Simulation summary

ωB97M-V//r²SCAN+rVV10 run on amorphous SiO2 with 4.1 OH per nm², etch step (*O)SiF3 + HF(g) + H2O(g) → *OH + H2O(g) + SiF4(g) (HF breaking the last Si-O back bond, with H2O as the proton's relay; once the site has reacted with 2 HF), at a site where one Si atom starts bonded to F at 1.57, F at 1.57, F at 1.57, O at 1.59 Å, 1.45 nm² cell (remark: not checked against measurements; one patch of a glass that a learned potential made; one site of one small amorphous model; the surface is metastable, as it has a lower form) finished: coadsorption energy of the two molecules before reaction (negative = bound) = -1.34 eV, overall reaction energy, separated reactants to separated products = -0.04 eV, best-site net reaction energy including product desorption, relative to the separated reactants = -0.11 eV, E(adsorbed products) − E(separated reactants) = -0.99 eV, combined desorption energy of the two gas-phase products = 0.95 eV
HSE06 on r²SCAN+rVV10 geometries run on Gd-doped tetragonal (P42/nmc) ZrO2 with Gd on 6.25% of cation sites and compensating vacancies on 1.56% of O sites, polar-phase (001) in-plane lattice, ε∥ = -3%, this phase in its lowest-energy epitaxial orientation, single quasirandom Zr30Gd2O63 supercell (remark: not checked against measurements; 4f levels left out) finished: top of the occupied states relative to that of the polar orthorhombic Pca2_1 film, anion-aligned = -0.07 eV, conduction band minimum relative to that of the polar Pca21 film (aligned at the anions) = 0.22 eV